crystal	space group	system	method	remark	result	experiment
Ni-Fe compound Ni2Fe3	Immm	-	PBEsol+SOC	-	density of states within about 0.2 eV of the Fermi energy 0.887 states/eV per atom; maximum local spin moment 2.507 μB; magnitude of the largest atomic orbital magnetic moment 0.050 μB	Fe0.6Ni0.4 (alloy, Fm-3m): ordered moment 2.44 μB (polycrystal, for Fe, 298 K, disordered, neutron scattering)
Mg2CdZnO4	P-4m2	-	SCAN0	-	calculated bandgap 3.86 eV	-
La2CaSnO6	R-3	on the lattice of La2PbSnO6	DFT-PBEsol	-	mean distance to the closest neighbouring atom 2.211 angstrom; average nearest-neighbor distance at the 6-coordinate Ca site 2.413 angstrom	-
BiSbAs2	R3m	-	r²SCAN+rVV10	-	density of states within about 0.2 eV of the Fermi energy 0.159 states/eV per atom	-
calcium manganese chromium selenide (CaMnCr4Se8)	F-43m	uniaxial strain ε = -1% along [111]	DFT-r2SCAN	-	maximum local spin moment 4.431 μB; strain energy 0.464 meV per atom; applied uniaxial stress (σ > 0 for tension) -0.644 GPa	-
V2S3Te	P3m1	-	rVV10	-	density of states within about 0.2 eV of the Fermi energy 0.612 states/eV per atom; near-EF spin polarization 38.13 %; G_Hill 17.08 GPa; aggregate Young's modulus Y (VRH) 44.35 GPa; elastic modulus C11 89.22 GPa; elastic modulus C12 22.54 GPa	-
cobalt germanide (CoGe2)	C2/m	-	DFT-r2SCAN	-	cell volume per atom 14.3 A^3/atom	-
Lu-Y compound LuY4	I4/m	-	DFT-r2SCAN	-	cell volume per atom 32.3 A^3/atom	-
barium calcium sulfide (BaCaS2)	P63/mmc	-	DFT-HSE06	-	enthalpy of formation -2.26 eV atom⁻¹	-
Co4P4SeS3	R3	+2.4% equibiaxial strain in (10-10), other strain components zero	DFT-PBEsol	-	min. optical phonon freq. at Γ (imag. as negative) 173.5 cm-1	-
BaLa3	P4/mmm	-	DFT-PBEsol	-	mean ρ0 × λ over crystal directions 13.28 10⁻¹⁶ Ω m²; in-plane ρλ product 12.38 10⁻¹⁶ Ω m²; product of resistivity and electron mean free path along the c direction 15.53 10⁻¹⁶ Ω m²; polycrystalline Poisson's ratio ν (Hill average) 0.213; aggregate compressional wave velocity VP 2.558 km s⁻¹; shear sound speed (polycrystalline) 1.544 km s⁻¹	-
strontium barium sulfide (SrBa3S4)	R-3m	-	SevenNet-0 (machine-learned potential)	-	cell volume per atom 32.1 A^3/atom	-
tantalum phosphide (TaP)	I41md	uniaxial strain ε = -2.4% along [110]	DFT-PBEsol	-	strain energy 12.24 meV per atom; applied uniaxial stress (σ > 0 for tension) -10.57 GPa	-
strontium aluminum sulfide (SrAl4S7)	C2/c	-	DFT-HSE06	-	cell volume per atom 24.4 A^3/atom	-
copper indium gallium oxide (Cu2InGaO4)	C2/m	-	r²SCAN-L	-	effective mass of electrons 0.47 m₀	-
LaHfIr2	P4/mmm	-	r²SCAN+SOC	doubtful: it includes the strain energy of another functional's geometry	enthalpy of formation -0.86 eV atom⁻¹	-
SrCaNi2Zn	Imm2	-	PET-OMat-S (machine-learned potential)	-	min. optical phonon freq. at Γ (imag. as negative) 78.88 cm-1	-
barium calcium molybdenum oxide (BaCaMo4O8)	Amm2	-	r²SCAN+D3(BJ)	-	density of states within about 0.4 eV of the Fermi energy 0.298 states/eV per atom; excess enthalpy over a mechanical mixture of Cmcm CaMo2O4 and Cmcm BaMo2O4 2.107 meV per atom	-
LuCoPO	P4/nmm	+1.5% biaxial strain in the (001) plane	DFT (LDA)	-	calculated bandgap 0.00 eV	-
CoNi2	I4/mmm	+1% biaxial strain in the (001) plane, other dimensions held	mBEEF	-	density of states within about 0.2 eV of the Fermi energy 0.746 states/eV per atom; avg. Fermi velocity vF 3.989 10⁵ m/s; near-EF spin polarization -58.89 %; maximum local spin moment 1.933 μB; strain energy 3.225 meV per atom; mean in-plane stress (negative in compression) 4.580 GPa	-
strontium nitride (SrN2)	I4/mmm	-	r²SCAN+D3(BJ)	-	in-plane ρλ product 14.94 10⁻¹⁶ Ω m²; product of resistivity and electron mean free path along the c direction 7.177 10⁻¹⁶ Ω m²	-
strontium selenide (Sr2Se3)	I41md	-	SOGGA	-	elastic modulus C33 82.26 GPa; elastic modulus C44 14.52 GPa; polycrystalline Poisson's ratio ν (Hill average) 0.296; aggregate compressional wave velocity VP 3.582 km s⁻¹; shear sound speed (polycrystalline) 1.927 km s⁻¹; Debye temperature (elastic) 214.2 K	-
WTeO6	R-3	-	DFT (LDA)	-	calculated bandgap 2.05 eV	-
ScInAl2N4	P-4m2	+2.4% biaxial strain in the (100) plane	DFT-PBEsol	-	min. optical phonon freq. at Γ (imag. as negative) 114.5 cm-1; mean κ_lat (T = 300 K) 53.31 W/m-K; κ_lat ⊥ c at room temperature 68.82 W/m-K; κL,c(300 K) 22.27 W/m-K; isotopically pure lattice thermal conductivity κ_pure at room temperature, averaged over x, y and z 53.47 W/m-K	-